DFT results

Formula; Case; Method; Remark; Stable charge state q for EF anywhere in the In0.5Ga0.5As band gap [e]
an O vacancy near the interface of Al2O3 on As-terminated In0.5Ga0.5As(001); 1.8 Å into the amorphous Al2O3 from interface 1, the upper As-terminated (001) face of In0.5Ga0.5As against Al2O3, at a site bonded to 4 Al; HISS; "one site in one model; shallow levels aren't counted"; 0.00